Computed values

Task: estimate the TASK result for O_i near the SiO2/GaN interfaces (polar faces of GaN) (GaN side of interface 1 ((0001) Ga face, adjoining SiO2), distance 0.1 Å, bonded neighbors 2 Si for charge 0 and 2 Ga for charge -2) (remark: one site in one model; shallow levels aren't counted; the defect moves or rebonds away from this site).
Answer: stable charge with the Fermi level at the VBM of GaN 0.00 e and stable charge with the Fermi level at the CBM of GaN -2 e

Q: What does DFT (r2SCAN) give for vacant O site near the boundary between HfO2 and GaN(0001) (1.5 Å deep in a-HfO2 on N-face GaN (000-1), interface 2, 3 Hf neighbours) (remark: one site in one model; shallow levels aren't counted; the defect moves or rebonds away from this site)?
A: The stable charge with the Fermi level at the VBM of GaN is 1 e and the stable charge with the Fermi level at the CBM of GaN is 0.00 e.

Q: What does DFT (r2SCAN) give for C on N's site near the interface of pseudomorphic Al0.25Ga0.75N on GaN(0001) (3.6 Å into the Al0.25Ga0.75N from interface 1, the Ga face, (0001), of GaN against Al0.25Ga0.75N) (remark: one site in one model; shallow levels aren't counted)?
A: The stable charge with the Fermi level at the VBM of GaN is 0.00 e and the stable charge with the Fermi level at the CBM of GaN is -1 e.